Bi₃SbS₂Te₄ (Cm), two-dimensional structure, 2 monolayers | PBEsol+D3(BJ) (remark: doubtful) | ionization potential: 4.77 eV
ferroelectric lithium tantalate | HSE06@PBE | calculated widest gap near the Fermi level: 5.811 eV | calculated gap between filled and empty levels: 5.811 eV [measured: band gap = 4.8 eV]
ScCu2InO4 (P-3m1), neutral In vacancy, 32-atom cell | revPBE | net spin moment of the cell: 3 μB | largest spin moment on one atom: 0.258 μB
NaBiTe2 (R-3m), (11-20) surface, 4.5 Å film | DFT-PBE | ionization potential: 4.82 eV